First-principles data

We ran r²SCAN+rVV10 on the ligand transfer F* + Si(CH3)4 → CH3* + SiF(CH3)3, which hands CH3 to a top Sn atom (originally bonded to 5 O and 1 F) on fluorinated rutile SnO$_2$(110) surface with F coverage of 9.3 nm⁻² (surface area of 1.29 nm² per cell) (remark: sensitive to the slab's thickness; the product has a lower form) and found that its length of the newly formed C-Sn bond in the product is 2.14 Å.